Computed values

We ran PBEsol on the band of the Si-Cl stretch of Cl bonded to Si (mixed with the motion of the slab's own bonds; one mode per cell) at the reacting site before the step Cl* + H* → HCl(g) (with both atoms from the first of two neighbouring top atoms that aren't dimerised (SiH-Cl and GeH-H); each site atom also has an outer H) on otherwise H-terminated Si(001)-2×1 (in-plane cell area of 2.4 nm²) and found that its ν̃_harm is 521 1/cm.
We ran r2SCAN+rVV10 on the band of the rock of CH3 bonded to Si (mixed with the antisymmetric Si-C stretch of CH3 bonded to Si; the 3rd highest in wavenumber of 3 such; one mode per cell) at the reacting site before the step O-H* + O-SiMe2(NMe2)* → (O)2SiMe2* + HNMe2 (earlier: SiMe2(NMe2)2 binds at O-H and loses NMe2 as HNMe2) on a-SiO2 terminated by OH at an areal density of 4.1 nm⁻² (in-plane cell area of 1.5 nm²) (remark: such values missed their lab check in r2SCAN+rVV10; one small patch, and a learned potential made the glass) and found that its ν̃_harm is 689 1/cm and its harmonic wavenumber ν̃ of the deuterated analogue (D instead of H) is 553 1/cm.